| Compound | Theory | Remark | Result |
|---|---|---|---|
| vertical BiBrTe/arsenene heterostructure of monolayers | r²SCAN+rVV10 with HSE06 band edges | this method failed a lab check: barrier for holes | valence-band offset (arsenene minus BiBrTe) 0.169 eV |
| vertical MoxW1−xSe2 (x = 0.5)/BiITe heterostructure of monolayers | r²SCAN+rVV10 with HSE06 band edges | this method failed a lab check: barrier for holes | valence-band offset (BiITe minus Mo0.5W0.5Se2) -0.269 eV |
| vertical BiClTe/HfS3 heterostructure of monolayers | r²SCAN+rVV10 with HSE06 band edges | this method failed a lab check: barrier for holes | valence-band offset (HfS3 minus BiClTe) -0.693 eV |
| Bi2Te2Se on In2Se3-tet | r²SCAN+rVV10 with HSE06 band edges | this method failed a lab check: barrier for holes | valence-band offset (In2Se3-tet minus Bi2Te2Se) 0.112 eV |
| vertical WTeSe/BiTeI heterostructure of monolayers | r²SCAN+rVV10 with HSE06 band edges | unreliable, as it has next to no gap; this method failed a lab check: barrier for holes | valence-band offset (BiTeI minus WTeSe) -0.860 eV |
| vertical Bi2Te2Se/HfSeS heterostructure of monolayers | r²SCAN+rVV10 with HSE06 band edges | this method failed a lab check: barrier for holes | valence-band offset (HfSeS minus Bi2Te2Se) -0.497 eV |
| vertical WSi2N4/Bi2Se3 heterostructure of monolayers | r²SCAN+rVV10 with HSE06 band edges | unreliable, as it has next to no gap; this method failed a lab check: barrier for holes | valence-band offset (Bi2Se3 minus WSi2N4) -0.566 eV |
| vertical PtTeSe/Bi2Te2Se heterostructure of monolayers | r²SCAN+rVV10 with HSE06 band edges | this method failed a lab check: barrier for holes | valence-band offset (Bi2Te2Se minus PtTeSe) -0.032 eV |
| vertical BiTeI/MoS2 heterostructure of monolayers | r²SCAN+rVV10 with HSE06 band edges | this method failed a lab check: barrier for holes | valence-band offset (MoS2 minus BiTeI) 0.073 eV |
| vertical GeBi2Te4/SnS heterostructure of monolayers | r²SCAN+rVV10 with HSE06 band edges | this method failed a lab check: barrier for holes | valence-band offset (SnS minus GeBi2Te4) 0.118 eV |
| vertical BiBrTe/MgAl2Se4 heterostructure of monolayers | r²SCAN+rVV10 with HSE06 band edges | this method failed a lab check: barrier for holes | valence-band offset (MgAl2Se4 minus BiBrTe) 0.451 eV |
| vertical BiTeBr/phosphorene heterostructure of monolayers | r²SCAN+rVV10 with HSE06 band edges | unreliable, as it has next to no gap; this method failed a lab check: barrier for holes | valence-band offset (phosphorene minus BiTeBr) 1.486 eV |